Calculated properties

PBEsol gives Sc$_{3}$LuN (Pm$\bar{3}$m) a lowest zone-center optical phonon frequency (negative if imaginary) of 146.1 1/cm. PBEsol gives Al$_{2}$PBi (R$\bar{3}$m) (under biaxial strain of +2.4% in the (0001) plane) a volume of 20.9 Å³/atom. GLLB-SC predicts that MgB$_{2}$ZrO$_{6}$ (R$\bar{3}$) has a hole effective mass (harmonic mean over directions) of 3.372 m₀. revTPSS predicts that a 2D slab of WMoO$_{6}$ (uniaxially strained by +0.5% along a shortest lattice vector) has a conduction-band effective mass of 0.52 m₀. PBE predicts that Sr$_{2}$ZrHfO$_{6}$ (P4/mcc) (remark: doubtful) has a hole effective mass (harmonic mean over directions) of 2.529 m₀. PET-OMat-S (machine-learned potential) predicts that MgGeN$_{2}$ (P3m1) (at 2 GPa) has a lowest zone-center optical phonon frequency (negative if imaginary) of 141.8 1/cm. PBEsol predicts that Ga$_{3}$AsSb$_{2}$ (Imm2) (ε$_{biax}$ = +2.4% in the (001) plane, all other strains zero) has a computed energy gap of 0.00 eV. HSE06@PBE gives K$_{2}$NaGaP$_{2}$ (Ibam) a computed E$_{g}$^dir of 2.006 eV. CHGNet 0.3.0 (machine-learned potential) gives berlinite AlPO$_{4}$ (shear strain of +2.25% between the [0001] and [11$\bar{2}$0] directions) a strain energy E$_{s}$ of 0.672 meV per atom and a σ$_{shear}$ of 0.701 GPa. r2SCAN predicts that Cd2SSe (Cm) (+4.5% shear strain between [100] and [010]) has a hole effective mass (harmonic mean over directions) of 0.337 m₀, a strain energy E$_{s}$ of 2.459 meV per atom and a σ$_{shear}$ of 0.638 GPa. PBE predicts that Sc$_{4}$In$_{3}$N$_{7}$ (R3m) has a volume of 12.2 Å³/atom. rev-vdW-DF2 predicts that ScGe2SbTe5 (P3m1) (+0.75% shear strain between [11-20] and [0001]) has a computed E$_{g}$^dir of 0.421 eV.